crystal; symmetry; system; method; remark; common logarithm of the equilibrium Ar-to-host atom ratio in solid solution at 100 °C; common logarithm of the equilibrium Ar-to-host atom ratio in solid solution at 400 °C; common logarithm of the equilibrium Ar-to-host atom ratio in solid solution at 800 °C
Ta; Im-3m; interstitial Ar, under 1 bar of Ar, if no compound forms; PBEsol on rescaled r2SCAN geometries; not checked against measurements; -121.2; -70.1; -46.4